With r²SCAN, we obtain for HfCu2 (space group Imma, orthorhombic) (spin-restricted) a D_calc of 11.43 g/cm3, a crystal binding energy relative to isolated atoms of 4.86 eV per atom and a density of states at the Fermi level of 0.465 per eV per atom.

Calculations on a Fe3RhSi4(11-20) slab (space group R3, rhombohedral) with r²SCAN yield a surface energy per unit area of 2.0 J/m2.

With r2SCAN+U, we obtain for ZnCo3Fe7GeO16 (space group Cm) a D_calc of 5.31 g/cm3 and an energy relative to the most stable decomposition products of 32 meV atom⁻¹.

With r²SCAN, we obtain for MoMn2C (space group Cmcm, orthorhombic) a theoretical Eg of 0.0 eV.

With the RPA on a second structure type (on r2SCAN's orbitals), we obtain for strontium bromide (space group Pnma, orthorhombic) a RPA total energy of the rutile-type polymorph relative to this structure of 39 meV atom⁻¹ and an absolute value of the energy difference ΔE with respect to the rutile-type polymorph in the random-phase approximation of 39 meV atom⁻¹.

Calculations on Ga8Si (space group Pmma) with r²SCAN yield a D_calc of 5.92 g/cm3, an energy relative to the most stable decomposition products of 139 meV atom⁻¹, a crystal binding energy relative to isolated atoms of 2.90 eV per atom and a density of states at the Fermi level of 0.34 per eV per atom.

Calculations on Ni3Ga2Ge (space group C2/m, monoclinic) with r²SCAN (remark: the magnetic order is undecided) yield a max. atomic moment of 0.23 μB, a μ_0M_s of 0.00 T, an unsigned degree of spin polarisation at EF of 0.00 % and a magnetic energy difference ΔE = E_other − EFM (lowest-energy other order) of -2 meV per magnetic atom.

Calculations on SrNi2C2 (space group Pm, monoclinic) with r²SCAN yield a V/N of 16 Å3/atom.

Calculations on Ba3Y8ZnO16 (space group Pm) with a learned potential, on a structure that the potential relaxed and DFT didn't yield a volume after relaxation with a machine-learning interatomic potential instead of DFT of 15.10 Å3/atom, an E_f (MLIP energy and geometry, not DFT-relaxed) of -3.591 eV per atom and an energy relative to competing phases from a machine-learning potential, on a geometry optimized with the potential but not with DFT of 35 meV atom⁻¹.

With r²SCAN, we obtain for BaFeSn (space group P-1, triclinic) (remark: the magnetic order is undecided) a net magnetization of 0.9 μB per atom.

Calculations on Ag2IrWO6 (space group P-1, triclinic) with PET-MAD, harmonic, on a structure that the potential relaxed and DFT didn't yield a wavenumber of the lowest-lying q = 0 optical phonon computed with an ML potential (negative for an unstable mode) of 10 cm⁻¹, a MLIP highest zone-center phonon frequency without the non-analytical correction of 954 cm⁻¹, a lowest cell-doubling zone-boundary phonon frequency (MLIP, imaginary modes shown as negative) of 6 cm⁻¹, a most negative phonon frequency (MLIP, 0 if no imaginary modes) of 0 cm⁻¹, a highest phonon frequency from a machine-learned interatomic potential of 956 cm⁻¹ and a mean phonon frequency ⟨ω⟩ (MLIP) of 323 cm⁻¹.

With r²SCAN, we obtain for MoMnIr6 (space group P-6m2, hexagonal) a max. atomic moment of 3.52 μB, a μ_0M_s of 0.00 T, an unsigned degree of spin polarisation at EF of 0.00 % and a magnetic energy difference ΔE = E_other − EFM (lowest-energy other order) of -107 meV per magnetic atom.